First-principles data

WTi2Si6, (100)-oriented film, about 8 Å thick ({001} on the underlying tetragonal axes), with Ge for the outermost Si / PBEsol / electronic DOS in a window of about ±0.2 eV centered on the Fermi energy 0.544 states/eV per atom